Computed values

formula	symmetry	system	functional	remark	result
N_O near the SiO2/Si3N4 interface	-	1.4 Å into the amorphous SiO2 from interface 2, at a site bonded to 2 Si, Fermi level at the VBM of amorphous Si3N4, against N2 molecules and O2 molecules	r2SCAN	one site in one model; not checked against measurements	E_form(q = +1) 5.55 eV; E_form(q = 0) 4.94 eV; E_form(q = -1) 5.59 eV
interstitial H near the interface of SiO2 on the polar faces of Al0.25Ga0.75N	-	2.4 Å into the amorphous SiO2 from interface 1, the metal face, (0001), of Al0.25Ga0.75N against SiO2, bonded to 1 O at charge +1, bonded to 1 Al + 1 Si at charge -1, Fermi level at the VBM of Al0.25Ga0.75N, against H2 molecules	r2SCAN	one site in one model; its depth differs with its charge; not checked against measurements	E_form(q = -1) 2.38 eV
H_i near the interfaces of ZrO2 with a SiO2 interlayer on Si(001)	-	2.1 Å into the amorphous SiO2 from interface 2, the first interface of SiO2 with ZrO2, bonded to 1 O at charge +1, bonded to 1 Zr at charge -1, Fermi level at the VBM of Si, against H2 molecules	r2SCAN	one site in one model; not checked against measurements	E_form(q = +1) 0.10 eV; E_form(q = 0) 2.28 eV; E_form(q = -1) 0.49 eV
H interstitial near the Al2O3–Ge(001) interface	-	6.8 Å into the Ge from interface 2, the lower (001) face of Ge against Al2O3, bonded to 2 Ge at charge +1, bonded to 1 Ge at charge -1, Fermi level at the VBM of Ge, against H2 molecules	HSE06	one site in one model; not checked against measurements	E_form(q = +1) 1.23 eV; E_form(q = -1) 1.93 eV
silicon vacancy (V_Si) in the vicinity of the Si(001)-Al2O3 interface	-	0.4 Å into the Si from interface 2, the lower (001) face of Si against Al2O3, at a site bonded to 2 O + 2 Si, Fermi level at the VBM of Si, against Si	HSE06	one site in one model; includes a wider rearrangement of the stack; its rebonding leaves an atom further out short of a bond; not converged with the cell's size; not checked against measurements	E_form(q = +2) 3.74 eV
one Cl atom replacing one O atom in amorphous In-Ga-Zn oxide (In:Ga:Zn atomic ratio 1:4:1)	-	mean over sites, Fermi level at the conduction band minimum, against ½Cl2 and ½O2	HISS	a learned potential made the glass; not checked against measurements; some of its traps are shallow in r2SCAN, and may ionise in a larger cell	E_form, charge state -1 3.32 eV
Al vacancy in the near-interface region of Si3N4 on polar-face Al0.25Ga0.75N	-	5.8 Å into the Al0.25Ga0.75N from interface 1, the metal face, (0001), of Al0.25Ga0.75N against Si3N4, at a site bonded to 4 N, Fermi level at the VBM of Al0.25Ga0.75N, against fcc Al	HSE06	one site in one model; not converged with the cell's size; a hybrid's energy for a metal is a doubtful reference; not checked against measurements	E_form(q = -3) 15.11 eV
missing oxygen atom in amorphous Sn-Zn oxide with an Sn-to-Zn atomic ratio of 1:1	-	mean over sites, Fermi level at the conduction band minimum, against ½O2	HISS	a learned potential made the glass; not checked against measurements	E_form, charge state +2 4.24 eV
interstitial F in amorphous Ga-Zn-O with an Ga/Zn atomic ratio of 1/2	-	at a site where it rests at charge -1 as a fluoride ion, with F bonded to Ga at 1.96 Å, Zn at 2.05 Å, Zn at 2.42 Å, Fermi level at the conduction band minimum, against ½F2	HSE06	a learned potential made the glass; not checked against measurements; one site in one model	E_form, charge state -1 -3.22 eV
SiHI2 adsorbed on the Si-terminated (011) surface of MnP-type RhSi (axes b < a < c) with 8.8 Cl per nm² adsorbed beforehand	-	1.58 nm² cell	optB88-vdW//rev-vdW-DF2	the same calculation in rev-vdW-DF2 missed its lab check on clean surfaces	ΔEf (vs. HI(g), SiH4(g), H2(g)) -2.46 eV
an O vacancy near the interface of HfO2 on Ga-terminated GaAs(001)	-	3.5 Å into the amorphous HfO2 from interface 2, the lower cation-terminated (001) face of GaAs against HfO2, at a site bonded to 2 Hf, Fermi level at the VBM of GaAs, against O2 molecules	HSE06	one site in one model; not checked against measurements	E_form(q = +1) 4.26 eV; E_form(q = 0) 6.29 eV
AlCl3F on Al/Ru-terminated RuAl(110)	-	-	RPBE//rev-vdW-DF2	the same calculation in rev-vdW-DF2 missed its lab check	ΔEf [Al(s), HCl(g), HF(g), H2(g) reference] -5.02 eV
Al3Ni2	P-3m1	neutral Va_Al center, rich limits set by the pure elements or spontaneous vacancies, ignoring other compounds	PBEsol on r²SCAN geometries	not checked against measurements	defect formation energy (Ni-rich) 2.12 eV; defect formation energy (Al-rich) 3.15 eV
cyclo[CH2CH2CH2CH2CH] on Al/Cu-terminated (001)-oriented η2-CuAl (axes chosen so that b < c < a)	-	-	r²SCAN+rVV10//rev-vdW-DF2	the same calculation in rev-vdW-DF2 missed its lab check	E_f (vs. CH4(g), H2(g)) 3.67 eV
SiH2Cl on Si-terminated tetragonal WSi2(112) with 14.5 preadsorbed Si atoms/nm²	-	1.24 nm² cell	optB88-vdW//rev-vdW-DF2	the same calculation in rev-vdW-DF2 missed its lab check on clean surfaces; the surface itself rearranges; the search may have missed a lower arrangement of the layer	ΔEf (vs. SiH4(g), HCl(g), H2(g)) -2.20 eV; change in adsorption energy relative to the clean surface (positive = weaker binding) -0.44 eV
extra O atom at an interstitial site near the amorphous HfO2/amorphous Al2O3 interface	-	0.9 Å into the amorphous HfO2 from interface 1, bonded to 1 Hf + 1 O at charge +2, bonded to 2 Al + 1 Hf at charge -2, Fermi level at the VBM of amorphous HfO2, against O2 molecules	r2SCAN	one site in one model; includes a wider rearrangement of the stack; not converged with the cell's size; not checked against measurements	E_form(q = +1) 0.05 eV; E_form(q = 0) 0.86 eV
HCO adsorbed on Ru(0001) precovered with 0.6 cymene per nm²	-	1.59 nm² cell, cymene: p-cymene	rev-vdW-DF2	this method missed its lab check on clean surfaces; an adsorbed state may be short-lived	ΔEf (vs. CH4(g), H2O(g), H2(g)) 1.18 eV
near-interface P vacancy, Al2O3 on In-terminated (001) InP	-	7.9 Å into the InP from interface 2, the lower cation-terminated (001) face of InP against Al2O3, at a site bonded to 4 In, Fermi level at the VBM of InP, against black P	r2SCAN	one site in one model; not checked against measurements	E_form(q = +3) 2.09 eV; E_form(q = +2) 2.26 eV; E_form(q = +1) 2.16 eV; E_form(q = 0) 2.98 eV; E_form(q = -1) 3.62 eV
Rh(EtCp) adsorbed on Rh(100)	-	-	r²SCAN+rVV10//rev-vdW-DF2	the same calculation in rev-vdW-DF2 missed its lab check	reaction energy of formation from solid rhodium, gaseous CH4 and gaseous H2 5.90 eV
O interstitial near the amorphous HfO2/monolayer MoS2 interface	-	0.0 Å into the monolayer MoS2 from interface 2, bonded to 1 Hf + 1 S at charge 0, bonded to 1 Hf + 1 S at charge -2, Fermi level at the VBM of monolayer MoS2, against O2 molecules	r²SCAN+rVV10	one site in one model; includes a wider rearrangement of the stack; not converged with the cell's size; not checked against measurements	E_form(q = 0) -1.05 eV; E_form(q = -1) 0.60 eV; E_form(q = -2) 2.25 eV
V_O near the a-ZrO2/a-SiO2 interface	-	1.4 Å into the amorphous SiO2 from interface 2, at a site bonded to 2 Si + 1 Zr, Fermi level at the VBM of amorphous ZrO2, against O2 molecules	HSE06	one site in one model; not checked against measurements	E_form(q = +2) -1.67 eV; E_form(q = +1) 2.52 eV; E_form(q = 0) 5.60 eV
atomic H adsorbed on Al-terminated θ-CuAl2(001) precovered with 10.9 H per nm²	-	1.83 nm² cell	rev-vdW-DF2	this method missed its lab check on clean surfaces	formation energy with H2(g) as the reference state 0.11 eV
interstitial O near the interface of amorphous Al2O3 on amorphous In3GaZn2O8	-	2.7 Å into the amorphous In3GaZn2O8 from interface 1, bonded to 1 In + 1 O + 1 Zn at charge +1, bonded to 2 Ga + 1 In at charge -2, Fermi level at the VBM of amorphous In3GaZn2O8, against O2 molecules	HISS	one site in one model; its depth differs with its charge; not checked against measurements	E_form(q = +1) -1.01 eV
atomic O adsorbed on Al-terminated γ-TiAl(110) precovered with 17.5 Al per nm²	-	1.37 nm² cell	rev-vdW-DF2	this method missed its lab check on clean surfaces	E_f (vs. H2O(g), H2(g)) -1.86 eV; change in adsorption energy relative to the clean surface (positive = weaker binding) 0.20 eV
extra H atom at an interstitial site near the amorphous Al2O3/amorphous SiO2 interface	-	3.0 Å into the amorphous Al2O3 from interface 1, bonded to 1 O at charge +1, bonded to 2 Al at charge -1, Fermi level at the VBM of amorphous Al2O3, against H2 molecules	HSE06	one site in one model; its depth differs with its charge; not checked against measurements	E_form(q = +1) -3.12 eV
SiH3 adsorbed on Si-terminated CoSi2(111) precovered with 2.7 (Cp) per nm²	-	1.49 nm² cell	rev-vdW-DF2	this method missed its lab check on clean surfaces; the search may have missed a lower arrangement of the layer	E_f (vs. SiH4(g), H2(g)) -0.56 eV
oxygen vacancy (V_O) in the vicinity of the GeO2/Ge(001) interface	-	4.8 Å into the amorphous GeO2 from interface 1, at a site bonded to 2 Ge, Fermi level at the VBM of Ge, against O2 molecules	HSE06	one site in one model; not converged with the cell's size; not checked against measurements	E_form(q = +2) 5.29 eV
interstitial H near the interface of SiO2 on Si0.75Ge0.25(001) strained to Si	-	1.0 Å into the amorphous SiO2 from interface 2, bonded to 1 O at charge +1, bonded to 1 Si at charge -1, Fermi level at the VBM of Si0.75Ge0.25, against H2 molecules	r2SCAN	one site in one model; not checked against measurements	E_form(q = +1) 0.92 eV; E_form(q = -1) 1.69 eV
H_i near the interfaces of HfO2 with a SiO2 interlayer on Si(001)	-	2.0 Å into the amorphous HfO2 from interface 3, the second interface of SiO2 with HfO2, bonded to 1 O at charge +1, bonded to 2 Hf at charge -1, Fermi level at the VBM of Si, against H2 molecules	HSE06	one site in one model; not checked against measurements	E_form(q = +1) -0.04 eV
interstitial B near the interface of amorphous Al2O3 on amorphous InGaZn4O7	-	1.2 Å into the amorphous InGaZn4O7 from interface 1, bonded to 3 O at charge +3, bonded to 3 O at charge +1, Fermi level at the VBM of amorphous InGaZn4O7, against α-rhombohedral B	HISS	one site in one model; includes a wider rearrangement of the stack; not converged with the cell's size; not checked against measurements	E_form(q = +1) -3.06 eV
extra O atom at an interstitial site near the amorphous Al2O3/amorphous InGa3Zn2O8 interface	-	1.9 Å into the amorphous InGa3Zn2O8 from interface 1, bonded to 2 Ga + 1 Zn at charge +1, bonded to 1 Ga + 1 In + 1 Zn at charge -2, Fermi level at the VBM of amorphous InGa3Zn2O8, against O2 molecules	r2SCAN	one site in one model; the defect moves or rebonds away from this site; not checked against measurements	E_form(q = +1) 0.15 eV; E_form(q = 0) 0.81 eV
Si vacancy near the nitrided SiO2/4H-SiC interfaces on both polar faces	-	3.8 Å into the 4H-SiC from interface 2, the C face, (000-1), of 4H-SiC against nitrided SiO2, at a site bonded to 4 C, Fermi level at the VBM of 4H-SiC, against Si	HSE06	one site in one model; not checked against measurements	E_form(q = -1) 9.38 eV; E_form(q = -2) 11.81 eV; E_form(q = -3) 14.64 eV; E_form(q = -4) 18.06 eV